Simulation summary

According to r2SCAN meta-GGA, a sulfur atom occupying an oxygen lattice site (S_O) in rhombohedral BaTiO3 has a Bader charge of the S atom in charge state +4 of 1.18 e, a Bader charge of the S atom in charge state +2 of -0.16 e and a Bader charge of the S atom in charge state 0 of -1.13 e.